* the reaction CH2C(C)C(C)CH* → CH2CC* + CHCC* on Ru(10-11): rev-vdW-DF2 stretched C–C distance of the dissociating bond in the transition state 2.05 Å, TS imaginary mode frequency with a frozen slab (absolute value) 520 cm-1, Q_ads^TS (Bader, net) -1.55 e, zero-point energy correction to the forward activation energy -0.09 eV
* reaction ring-C6* → chain-C6* on Ni-terminated δ-Ni2Si(100) (axes b < a < c), chain-C6: a chain of bare carbon atoms, ring-C6: a ring of bare carbon atoms: rev-vdW-DF2 stretched C–C distance of the dissociating bond in the transition state 2.04 Å, TS imaginary mode frequency with a frozen slab (absolute value) 390 cm-1, Q_ads^TS (Bader, net) -2.19 e, zero-point energy correction to the forward activation energy -0.03 eV
* CH2C(CH)O* dissociation into CH2CO* and CH* on Ni(111): rev-vdW-DF2 stretched C–C distance of the dissociating bond in the transition state 1.92 Å, TS imaginary mode frequency with a frozen slab (absolute value) 387 cm-1, Q_ads^TS (Bader, net) -0.90 e, zero-point energy correction to the forward activation energy -0.06 eV
* reaction CCCC* → 2 C2* on Al-terminated θ-CuAl2(001): rev-vdW-DF2 (remark: the surface itself rearranges) stretched C–C distance of the dissociating bond in the transition state 2.17 Å, TS imaginary mode frequency with a frozen slab (absolute value) 245 cm-1, Q_ads^TS (Bader, net) -4.00 e, zero-point energy correction to the forward activation energy -0.06 eV
* CH2C(O)CHCC* dissociation to CCCHCO* + CH2* on CoSi2(111)-Si: rev-vdW-DF2 stretched C–C distance of the dissociating bond in the transition state 2.02 Å, TS imaginary mode frequency with a frozen slab (absolute value) 209 cm-1, Q_ads^TS (Bader, net) -3.10 e, zero-point energy correction to the forward activation energy -0.11 eV
* C2H5* dissociation into CH3* and CH2* on Co(0001): rev-vdW-DF2 stretched C–C distance of the dissociating bond in the transition state 2.05 Å, TS imaginary mode frequency with a frozen slab (absolute value) 464 cm-1, Q_ads^TS (Bader, net) -0.47 e, zero-point energy correction to the forward activation energy -0.10 eV
* reaction CCC* → C2* + C* on the Si-terminated tetragonal WSi2(112) surface: rev-vdW-DF2 stretched C–C distance of the dissociating bond in the transition state 2.17 Å, TS imaginary mode frequency with a frozen slab (absolute value) 336 cm-1, Q_ads^TS (Bader, net) -3.53 e, zero-point energy correction to the forward activation energy -0.08 eV
* CH2C(C)CH2* → CH2CCH2* + C* on the Mo/N-terminated β-Mo2N(001) surface: rev-vdW-DF2 stretched C–C distance of the dissociating bond in the transition state 2.29 Å, TS imaginary mode frequency with a frozen slab (absolute value) 215 cm-1, Q_ads^TS (Bader, net) -1.70 e, zero-point energy correction to the forward activation energy -0.13 eV
* CH2CH* dissociation into CH2* and CH* on Rh(211): rev-vdW-DF2 stretched C–C distance of the dissociating bond in the transition state 1.83 Å, TS imaginary mode frequency with a frozen slab (absolute value) 381 cm-1, Q_ads^TS (Bader, net) -0.35 e, zero-point energy correction to the forward activation energy -0.10 eV
* CH3CCHCC* dissociation into CH3CCH* and C2* on Mo(321): rev-vdW-DF2 (remark: the barrier may be far too high, as the path may not begin at the reactant's lowest pose) stretched C–C distance of the dissociating bond in the transition state 1.88 Å, TS imaginary mode frequency with a frozen slab (absolute value) 332 cm-1, Q_ads^TS (Bader, net) -2.44 e, zero-point energy correction to the forward activation energy -0.09 eV
* formation of CH2CN* and CH2* from CH2C(CH2)N* on the Ni/Si-terminated (111) facet of NiSi already carrying 13.0 Si adatoms per nm², supercell area of 1.16 nm²: rev-vdW-DF2 (remark: the surface itself rearranges) stretched C–C distance of the dissociating bond in the transition state 2.38 Å, TS imaginary mode frequency with a frozen slab (absolute value) 213 cm-1, Q_ads^TS (Bader, net) -3.17 e, zero-point energy correction to the forward activation energy -0.13 eV
* breakdown of CH3C already adsorbed on Si-terminated NbSi2(10-12) into CH3* and adsorbed C: rev-vdW-DF2 (remark: the surface itself rearranges) stretched C–C distance of the dissociating bond in the transition state 2.08 Å, TS imaginary mode frequency with a frozen slab (absolute value) 481 cm-1, Q_ads^TS (Bader, net) -1.58 e, zero-point energy correction to the forward activation energy -0.10 eV